First-principles data

| compound | symmetry | method | remark | net magnetization [Bohr magnetons per atom] | expt. |
|---|---|---|---|---|---|
| CsHf$_{2}$As$_{3}$O$_{12}$ | R-3c, rhombohedral | r2SCAN meta-GGA | - | 0.0 | - |
| Ta2CAs | P63/mmc | r2SCAN meta-GGA | - | 0.0 | - |
| RuCuO$_{4}$ | Pnc2, orthorhombic | r2SCAN+rVV10 | - | 0.0 | - |
| In$_{3}$BiTe$_{2}$ | I4/mmm, tetragonal | r2SCAN+rVV10 | - | 0.0 | - |
| AlMn$_{6}$Ge | P4/mmm, tetragonal | r2SCAN meta-GGA | - | 0.7 | - |
| YZr2Ga | Cmcm | r2SCAN meta-GGA | - | 0.0 | - |
| Sn$_{8}$CrZn$_{7}$Cu$_{16}$S$_{32}$ | C2, monoclinic | r2SCAN meta-GGA | the magnetic order is undecided | 0.1 | - |
| Co$_{3}$Cr$_{4}$P$_{6}$O$_{24}$ | P-1, triclinic | r2SCAN+U | - | 0.0 | - |
| InAuO$_{2}$ | P6$_{3}$/mmc, hexagonal | r2SCAN meta-GGA | - | 0.0 | - |
| Ga$_{3}$Cu$_{11}$ | Amm2, orthorhombic | r2SCAN meta-GGA | - | 0.0 | - |
| Cd3BeTe4 | P-43m | r2SCAN+rVV10 | - | 0.0 | - |
| GaCuBa$_{2}$ | R3m, rhombohedral | r2SCAN+rVV10 | - | 0.0 | - |
| AuAsO4 | C2/c | r2SCAN meta-GGA | - | 0.0 | - |
| GaZn$_{2}$CuS$_{4}$ | I-4, tetragonal | HSE06 hybrid DFT | - | 0.0 | - |
| SnNiLa | Pnma, orthorhombic | DFT (PBEsol) | - | 0.0 | - |
| GaTaHfC | P-3m1, trigonal | r2SCAN meta-GGA | - | 0.0 | - |
| Rb2Pt(CN)4 | P21/c | r2SCAN+rVV10 | - | 0.0 | - |
| W$_{16}$TaSc$_{15}$N$_{48}$ | P1, triclinic | r2SCAN meta-GGA | - | 0.0 | - |
| ZnMgGe | F-43m, cubic | r2SCAN meta-GGA | - | 0.0 | - |
| Zr$_{7}$MnBa$_{8}$O$_{24}$ | Pm-3m, cubic | r2SCAN0 | - | 0.0 | - |
| Mo$_{8}$ScY$_{7}$F$_{48}$ | R-3, rhombohedral | r2SCAN+U | the magnetic order is undecided | 0.0 | - |
| PbAu$_{5}$ | P-62m, hexagonal | r2SCAN+rVV10 | - | 0.0 | - |
| Ga$_{2}$Co$_{3}$Ta | P-3m1, trigonal | DFT (PBEsol) | - | 0.3 | - |
| α-cobalt | P6$_{3}$/mmc, hexagonal | r2SCAN meta-GGA | - | 1.8 | saturation moment per atom 1.7 μB (hcp) |